| Crystal | Space group | Method | V/N [Å^3/atom] |
|---|---|---|---|
| tetragonal TiK2H5 | P4/mmm | r²SCAN | 17.6 |
| SrAu4Sb | F-43m | mBEEF | 21.1 |